Computed values

Task: estimate the MACE-MPA-0 (machine-learned potential) result for Sr2MgWO6 in Fm-3m.
Answer: energy relative to the P4/mbm structure -145.8 meV/atom